Computed values

At the r2SCAN level, Mg7CdO8 in R-3m shows a min. optical phonon freq. at Γ (imag. as negative) of 76.37 cm^-1, an average lattice thermal conductivity at 300 K of 16.33 W/m·K, a lattice thermal conductivity perpendicular to the c axis at 300 K of 19.98 W/m·K, a lattice thermal conductivity parallel to c (300 K) of 9.027 W/m·K and a κl,avg (300 K, no isotope scattering) of 17.41 W/m·K.
At the PET-MAD-S 1.6 (machine-learned potential) level, Zn2Hg3Te5 in Imm2 shows a min. optical phonon freq. at Γ (imag. as negative) of 22.85 cm^-1, an average lattice thermal conductivity at 300 K of 1.172 W/m·K and a κl,avg (300 K, no isotope scattering) of 1.179 W/m·K.
At the r2SCAN level, Rb3KCl4F4 in Amm2 (+3.6% [001]/[100] shear strain) shows a min. optical phonon freq. at Γ (imag. as negative) of 46.88 cm^-1.
According to HSE06, WSiGe in P3212 (cell parameters taken from TaSiGe) has a min. optical phonon freq. at Γ (imag. as negative) of 109.1 cm^-1.
According to PET-MAD-S 1.6 (machine-learned potential), TiPtAl in P63/mmc (+2.4% uniaxial strain along [11-20], other dimensions held) has a min. optical phonon freq. at Γ (imag. as negative) of 68.33 cm^-1.
At the r2SCAN level, CuBC4N4 in P-43m ((001) biaxial strain, ε = -1.6%) shows a min. optical phonon freq. at Γ (imag. as negative) of 79.36 cm^-1, a relative permittivity εr (electronic contribution, averaged over directions) of 3.133, a n_avg (long-wavelength limit, mean over directions) of 1.770 and a birefringence Δn (ne − no) of 0.032.
At the HSE06 level, PdZr2Hf in P4/mmm shows a min. optical phonon freq. at Γ (imag. as negative) of 89.45 cm^-1.
According to PET-OMAD-S+D3(BJ) (machine-learned potential), CsScS2 in P63/mmc has a min. optical phonon freq. at Γ (imag. as negative) of 53.07 cm^-1, an average lattice thermal conductivity at 300 K of 5.127 W/m·K, a lattice thermal conductivity perpendicular to the c axis at 300 K of 5.492 W/m·K, a lattice thermal conductivity parallel to c (300 K) of 4.396 W/m·K and a κl,avg (300 K, no isotope scattering) of 5.139 W/m·K.